* pristine AlN(10-10), F atom (bonded to Al of the surface; one of 2 alike) of reacted XeF2 (split into Xe (on Al) and 2 × F (on Al)), coverage 1.08 × 10¹⁴ cm⁻²: r2SCAN+rVV10 (remark: other products may be lower) F(adsorbate)-Al(surface) bond distance 1.67 Å, height above the topmost non-hydrogen atom of the adsorbate-free surface 1.6 Å